First-principles data

As vacancy near the interface of Al0.25Ga0.75As strained in-plane to the GaAs(001) lattice, 0.7 Å into the GaAs from interface 1, site bonded to 4 Ga by r²SCAN (remark: one site in one model; shallow levels aren't counted; the defect moves or rebonds away from this site) → stable charge state at the VBM of GaAs 1 e, q (EF at GaAs CBM) -3 e
interstitial H near the pseudomorphic In0.5Ga0.5P/GaAs(001) interface, 0.4 Å into GaAs off interface 1, relaxed to 1 P bond(s) at charge +1 and to 1 Ga bond(s) at charge -1 by TASK (remark: one site in one model; shallow levels aren't counted; its depth differs with its charge) → stable charge state at the VBM of GaAs 1 e, q (EF at GaAs CBM) -1 e
O vacancy decorated with 2 H near the interface of Al2O3 on an Ga-terminated GaAs(001) substrate, 0.1 Å into the amorphous Al2O3 from interface 1, the upper cation-terminated (001) face of GaAs against Al2O3 by r²SCAN (remark: one site in one model; shallow levels aren't counted; the passivant doesn't stay bonded at the defect; includes a wider rearrangement of the stack) → stable charge state at the VBM of GaAs 4 e, q (EF at GaAs CBM) 0.00 e